When Al₂Cu₄HfSr in #187 is calculated with DFT-r2SCAN, the mean Bader charge (Sr) is 1.31 e, the mean Bader charge (Hf) is 1.50 e, the mean Bader charge (Cu) is -1.24 e and the mean Bader charge (Al) is 1.08 e.
When Nb₆SrCs₂Cl₁₈ in #148 is calculated with r2SCAN+rVV10, the nearest neighbours (Nb–Cl) is 2.46 Å, the nearest neighbours (Sr–Cl) is 2.88 Å and the nearest neighbours (Cs–Cl) is 3.46 Å.
We ran DFT-r2SCAN on Al₃GaIr₂ in #26 and found that its shear modulus is 85.2 GPa, its Young's modulus is 219 GPa, its Poisson ratio is 0.29, its density is 10 g/cm³, its hydrostatic bulk modulus is 167 GPa and its universal anisotropy index is 0.65.
When InCl₃ in #12 is calculated with r2SCAN+rVV10, the hole density of states mass is 4.4 m_e, the effective density of valence states at 300 K is 2.3e+20 per cm³ and the distance to the next valence band is 0.01 eV.
We ran DFT-r2SCAN on AuNi₆Fe in #123 and found that its log moment slope with log volume is 0.78 and its hydrostatic bulk modulus is 201 GPa.
We ran r2SCAN+rVV10 on C14H11EuN2O11 in P-1 and found that its effective density of valence states at 300 K is 4.9e+20 per cm³, its distance to the next valence band of its spin is 0.00 eV and its distance to the valence top of the other spin is 0.12 eV.
We ran DFT-r2SCAN on YRuIn4 in Pmma and found that its resistivity times mean free path along worst axis is 31.7 ×10⁻¹⁶ Ω m².
We ran DFT-r2SCAN on AlZnCuMg₃Y₃ in #174 and found that its quadrupole coupling size (Zn) is 1.35 MHz, its highest NQR line (Zn) is 0.404 MHz, its field gradient Vzz (Al) is 0.30 ×10²¹ V/m², its field gradient's asymmetry (Al) is 0.00, its quadrupole coupling size (Al) is 1.06 MHz and its highest NQR line (Al) is 0.319 MHz.